Simulation summary

The reaction AsH3(g) + H* → AsH2* + H2(g) (exchange with a surface group; the two bonds swap partners) at a surface Si atom at a step's edge on H-terminated Si(001)-(2×1) with nonrebonded SB steps (in-plane supercell area 4.73 nm²) was studied in r2SCAN+rVV10 (remark: not checked against measurements), where its activation energy from the adsorbed state equals 2.03 eV, its apparent barrier referenced to separated reactants equals 1.81 eV, its activation energy of the reverse reaction starting from the adsorbed products equals 2.13 eV and its ΔE‡_overall, largest rise from any state to a subsequent one, desorption step included equals 2.03 eV.